DFT results

| Formula | Case | Functional | Remark | Isotropic hyperfine constant a(²⁹Si) [MHz] | Anisotropic part b of the silicon-29 hyperfine interaction (where A∥ = a + 2b) [MHz] |
|---|---|---|---|---|---|
| Si | Pt_Si–O_i complex, charge +1, spin 1/2, about Cs symmetry, nucleus: Si with 3 Si at 2.36 to 2.39 Å and 1 Pt at 2.37 Å, 2.37 Å from the atom with the most spin, mean of 2 alike | HSE06 hybrid DFT | probably depends on the cell's size; the isotropic part lacks core polarization | -12.4 | -9.40 |